When PtNi5 (P4/mmm) is calculated with DFT-LDA, the calculated band gap is 0.00 eV.
We ran HSE06+D3(BJ) on Lu$_2$In$_2$Se$_5$S (Cm) and found that its calculated band gap is 1.41 eV.
When CaPt$_2$GaGe (I4mm) is calculated with DFT-LDA, the calculated band gap is 0.00 eV.
We ran DFT (PBEsol) on ordered AlP$_{0.5}$Sb$_{0.5}$ (R3m) (at 2 gigapascals) and found that its calculated band gap is 0.17 eV.
We ran B1WC on Zr$_4$Rh$_4$Bi$_3$Sb (P$\bar{4}$3m) and found that its calculated band gap is 1.74 eV.
We ran rev-vdW-DF2 on HfTi2 (P6/mmm) and found that its calculated band gap is 0.00 eV.
We ran HSE06 hybrid DFT on MgTl$_2$SiS$_4$ (I$\bar{4}$2m) and found that its calculated band gap is 1.46 eV.
When zirconium digermanide (P2$_1$/m) is calculated with HISS+SOC, the calculated band gap is 0.00 eV. Experimentally, ZrGe2 (oC12 (ZrSi2), Cmcm) has a band gap of 0 eV (a metal, no gap).